Calculated properties

RPBE gives O diffusion along the Σ11 (113)[1-10] symmetric tilt grain boundary in fcc Ir (remark: the same calculation in r2SCAN missed its lab check) a solute segregation energy from the preferred site in bulk iridium (negative for binding) of -0.64 eV.
DFT-PBEsol gives diffusion of O in the plane of the coincidence interface of Ir(111) with Si-terminated 3C-SiC(111) (4:3 supercell match, relative rotation 30°, with the strain (1.9% and 1.9%) applied to SiC) (remark: the same calculation in r2SCAN missed its lab check; an idealized interface) a solute segregation energy from the preferred site in bulk iridium (negative for binding) of -2.57 eV.
RPBE predicts that C diffusion along the coincidence interface of Ir(111) with N-terminated wurtzite AlN(000-1) (4:3 supercell match, relative rotation 30°, with the strain (1% and 1%) applied to AlN) (remark: the same calculation in r2SCAN missed its lab check; an idealized interface) has a solute segregation energy from the preferred site in bulk iridium (negative for binding) of -1.45 eV.
RPBE gives S diffusion along the coincidence interface of Ir(111) with bcc Ta(110) (commensurate 6:5 supercell, rotated 19.5°, with Ta strained 0.8%/-1.3%) (remark: the same calculation in r2SCAN missed its lab check; an idealized interface; metastable, as the host can rebuild around the defect; the defect probably lies lower away from the interface) a solute segregation energy from the preferred site in bulk iridium (negative for binding) of -1.38 eV.